DFT results

Calculations on RbIF₆ (space group R3̄m) with DFT (PBEsol) yield a lowest Γ-point phonon frequency excluding acoustic modes (imaginary reported as negative) of -38.37 cm^-1, a strong optical absorption onset E_onset at 10 μm⁻¹ of 3.981 eV, a reflectance at 589 nm of 8.087 %, an optical constant n at 589 nm of 1.795, an extinction coefficient k at 589 nm of 0.000 and an optical constant n at 193 nm of 1.660.

Calculations on Ni₆NbGe₆ (space group P6/mmm) with MACE-MPA-0 (machine-learned potential) yield a lowest Γ-point phonon frequency excluding acoustic modes (imaginary reported as negative) of -30.80 cm^-1.

Calculations on Pb₃Y (space group Pm3̄m) with WC yield a lowest Γ-point phonon frequency excluding acoustic modes (imaginary reported as negative) of 66.99 cm^-1.

With MEAM (force field), we obtain for Ti7Ni6 (space group R-3m) a lowest Γ-point phonon frequency excluding acoustic modes (imaginary reported as negative) of 86.79 cm^-1.

With DFT (PBEsol), we obtain for Ag₃V (space group I4/mmm) (remark: not the ground state) a lowest Γ-point phonon frequency excluding acoustic modes (imaginary reported as negative) of 113.3 cm^-1.

With EAM (force field), we obtain for Pd₃NiCo₂ (space group P3m1) a lowest Γ-point phonon frequency excluding acoustic modes (imaginary reported as negative) of 48.49 cm^-1.

With MACE-MPA-0 (machine-learned potential), we obtain for TiTa₂VN₄ (space group P3m1) a lowest Γ-point phonon frequency excluding acoustic modes (imaginary reported as negative) of 85.73 cm^-1.

With r²SCAN+D3(BJ), we obtain for C₉H₇As₃ (space group P1̄) (under 4 GPa) a lowest Γ-point phonon frequency excluding acoustic modes (imaginary reported as negative) of 37.10 cm^-1.

Calculations on Ga₂CuTi (space group Cmcm) with PET-MAD-S 1.6 (machine-learned potential) yield a lowest Γ-point phonon frequency excluding acoustic modes (imaginary reported as negative) of 80.60 cm^-1.

Calculations on Ni₈Pd₄Co (space group C2/m) with EAM (force field) yield a lowest Γ-point phonon frequency excluding acoustic modes (imaginary reported as negative) of 62.35 cm^-1.

With DFT (PBEsol), we obtain for Al₂Ga₃N₂Sb₃ (space group I4̄m2) a lowest Γ-point phonon frequency excluding acoustic modes (imaginary reported as negative) of 31.45 cm^-1.

Calculations on Ag₂Mo (space group Immm) with DFT (PBEsol) yield a lowest Γ-point phonon frequency excluding acoustic modes (imaginary reported as negative) of 89.99 cm^-1.

Calculations on TiFePd2 (space group I4/mmm) with DFT (PBEsol) yield a lowest Γ-point phonon frequency excluding acoustic modes (imaginary reported as negative) of 129.8 cm^-1.

Calculations on ScB2C (space group Pmma) with PET-OMat-S (machine-learned potential) yield a lowest Γ-point phonon frequency excluding acoustic modes (imaginary reported as negative) of 194.2 cm^-1.

With MACE-MPA-0 (machine-learned potential), we obtain for CuBiBaS₃ (space group Cmcm) a lowest Γ-point phonon frequency excluding acoustic modes (imaginary reported as negative) of 30.60 cm^-1.

Calculations on RhNi3Al4 (space group P4/mmm) with DFT (PBEsol) yield a lowest Γ-point phonon frequency excluding acoustic modes (imaginary reported as negative) of 127.8 cm^-1.

Calculations on CaK₂H₄ (space group I4/mmm) with SevenNet-0 (machine-learned potential) yield a lowest Γ-point phonon frequency excluding acoustic modes (imaginary reported as negative) of 60.20 cm^-1.

With DFT (PBEsol), we obtain for Li₂SiO₃ (space group Cmc2₁) a lowest Γ-point phonon frequency excluding acoustic modes (imaginary reported as negative) of 202.4 cm^-1, a mean high-frequency relative permittivity of 2.722 and an isotropically averaged refractive index n(λ → ∞) of 1.650. Experiment gives it a refractive index of 1.591 (single crystal, at 589 nm, in the basal plane).

Calculations on Pd2CuGa (space group P4/mmm) with HSE06 hybrid DFT yield a lowest Γ-point phonon frequency excluding acoustic modes (imaginary reported as negative) of 109.3 cm^-1.

Calculations on Al₂PdFe (space group P4/mmm) with HSE06 hybrid DFT yield a lowest Γ-point phonon frequency excluding acoustic modes (imaginary reported as negative) of 148.0 cm^-1.

Calculations on AlOsNbMg (space group F4̄3m) with N12 yield a lowest Γ-point phonon frequency excluding acoustic modes (imaginary reported as negative) of 156.7 cm^-1 and an extraordinary minus ordinary refractive index of 0.000.

With PET-OMat-S (machine-learned potential), we obtain for Nb2TaC2 (space group C2/c) a lowest Γ-point phonon frequency excluding acoustic modes (imaginary reported as negative) of 140.7 cm^-1.

Calculations on CuNi₄Pt₃ (space group I4/mmm) with r2SCAN meta-GGA (remark: doubtful) yield a lowest Γ-point phonon frequency excluding acoustic modes (imaginary reported as negative) of 83.87 cm^-1.

Calculations on NiFe₅Mn₂ (space group Imm2) with MACE-MPA-0 (machine-learned potential) yield a lowest Γ-point phonon frequency excluding acoustic modes (imaginary reported as negative) of 89.28 cm^-1.